Calculated properties

With G0W0 with spin-orbit coupling, we obtain for Br$_8$In$_6$Sn (R$\bar{3}$, #148) a calculated band gap of 3.46 eV. With DD-r²SCANH with spin-orbit coupling, we obtain for AlLu$_3$O$_6$ (R$\bar{3}$, #148) a calculated band gap of 7.39 eV.